Calculated properties

Task: estimate the r²SCAN result for a Ga atom (bonded to 4 O; 2.39 Å from the defect) at interstitial H (charge -1; as a hydroxyl; nearest metals Ga at 2.4 Å, Zn at 2.6 Å, Zn at 2.8 Å, In at 2.9 Å and Ga at 3.0 Å) in amorphous In-Ga-Zn oxide (In:Ga:Zn = 4:2:3) (remark: such values missed their lab check; a learned potential made the glass; metals trap two of the electrons, and in HSE06 such forms are almost never as stable as charge +1).
Answer: C_Q (e²qQ/h) of ⁷¹Ga 15.5 MHz and η (EFG) 0.46

Q: What does HSE06-D3(BJ)//r²SCAN+rVV10 give for the etch step (*Si)2(*SiCl)SiCl + HCl(g) → (*Si)(*SiCl)SiCl2 + *SiH (HCl breaking the Si-Si back bond; biaxially strained by +2%) on dimerized Si(100)-(2×1) with one terminal Si-Cl bond per dimer atom (1.23 nm² surface cell) (remark: r2SCAN+rVV10 missed its lab check on barriers)?
A: The activation energy from the adsorbed state is 1.56 eV, the E(TS) − E(separated reactants) is 1.40 eV, the E$_{a}$ (reverse) is 1.33 eV and the effective barrier (largest energy rise from an earlier to a later state along the pathway) is 1.56 eV.

Q: What does ωB97M-V//ωB97X-D3(BJ) give for the gas-phase ion-pair formation e⁻ + ZnMeI → ZnI⁻ + CH3⁺ + e⁻ (remark: not checked against measurements)?
A: The thermochemical threshold at 0 K is 10.49 eV.

Task: estimate the r²SCAN result for an O atom (bonded to 2 In and 1 Ga at 1.81 to 2.15 Å) in amorphous indium gallium zinc oxide with an atomic ratio of In:Ga:Zn = 4:1:1 (melt-quench model no. 2, without defects) (remark: such values missed their lab check; a learned potential made the glass).
Answer: ¹⁷O quadrupole coupling constant (C_Q) 5.83 MHz and η (EFG) 0.74